crystal & method & remark & result \\
\hline
H in Rh with 2 ppm Pt at 135 °C and +1.5 GPa & PBE with harmonic transition-state theory and trapping & positive pressure is hydrostatic tension & log10 of the apparent D in m²/s -12.15; log10 of the permeability in mol/(m s Pa^½) -14.91 \\
H in W with 20 ppm Ti at 270 °C & PBE with harmonic transition-state theory and trapping & - & log10 of the apparent D in m²/s -8.557; log10 of the permeability in mol/(m s Pa^½) -18.07 \\
deuterium in copper containing 3000 ppm zirconium at 195 °C and +0.8 GPa & PBE with harmonic transition-state theory and trapping & positive pressure is hydrostatic tension & log10 of the apparent D in m²/s -10.64 \\
D in Rh with 1000 ppm Ir at 175 °C & PBE with harmonic transition-state theory and trapping & - & log10 of the apparent D in m²/s -11.66 \\
hydrogen dissolved in Rh alloyed with 8000 ppm Cu at 145 °C under +0.7 GPa & PBE with harmonic transition-state theory and trapping & positive pressure is hydrostatic tension & log10 of the apparent D in m²/s -12.19; log10 of the permeability in mol/(m s Pa^½) -14.95 \\